First-principles data

Q: What does GGA-PBEsol give for interstitial Li in 3C-SiC [F-43m] (in the lowest form on its migration path) (remark: not checked against measurements)?
A: The isotropic elastic dipole in charge state +1 with the Fermi level at the VBM (positive for lattice expansion) is 6.7 eV.

Q: What does RPBE give for substitutional Zr on the Al site in β-nickel monoaluminide (remark: not checked against measurements)?
A: The elastic dipole P, with Pij = P δij (positive for expansion of the host) is 9.9 eV.

Task: estimate the DD-r2SCAN result for interstitial Sc in diamond cubic Si [Fd-3m] (in its lowest form at each charge).
Answer: isotropic elastic dipole in charge state +3 with the Fermi level at the VBM (positive for lattice expansion) 11.1 eV

Q: What does GGA-PBEsol give for Ir on a lattice site in tantalum (Ta) [Im-3m] (remark: this method missed its lab check)?
A: The elastic dipole P, with Pij = P δij (positive for expansion of the host) is -6.5 eV.

Q: What does r²SCAN give for Ga on Al's site in Al [Fm-3m] (remark: the same calculation in PBEsol missed its lab check)?
A: The elastic dipole P, with Pij = P δij (positive for expansion of the host) is 0.5 eV.

Task: estimate the HSE result for interstitial Ga in zinc-blende GaP [F-43m] (in its lowest form at each charge) (remark: not checked against measurements).
Answer: isotropic elastic dipole in charge state +1 with the Fermi level at the VBM (positive for lattice expansion) 10.5 eV

Q: What does GGA-PBEsol give for Rh on a lattice site in fcc cobalt (remark: the same calculation in RPBE missed its lab check)?
A: The elastic dipole P, with Pij = P δij (positive for expansion of the host) is 6.4 eV.

Q: What does r²SCAN give for Fe on Sc's site in L12 Al3Sc [Pm-3m] (remark: not checked against measurements)?
A: The elastic dipole P, with Pij = P δij (positive for expansion of the host) is -5.2 eV.